First-principles data

A neutral Ta vacancy defect (v_{Ta}) in ScHfTaO6 (P42nm) (36-atom host supercell) was studied in GGA-PBEsol, where its calculated widest gap near the Fermi level equals 2.337 eV and its calculated gap between filled and empty levels equals 0.153 eV.

A Ge-on-C substitution (Ge_{C}) (site 2 of 4) in TiNb7Al4C4 (P3m1) (doped with 25% germanium) was studied in LDA, where its density of states within about 0.4 eV of the Fermi level equals 0.467 states/eV per atom.